crystal & symmetry & case & method & mean atomic volume [Å³ per atom] \\
\hline
AlGaNP & Pmm2 & - & r2SCAN & 15.1 \\
ZrW3Si4 & Pmm2 & +0.5% uniaxial strain along [010] & PBEsol & 15.3 \\
InGaPAs & P-4m2 & -0.75% biaxial strain in the (001) plane & LAK & 25.1 \\
barium lead zirconium oxide BaPbZr2O6 & Amm2 & - & PET-OMAD-S+D3(BJ) (machine-learned potential) & 14.3 \\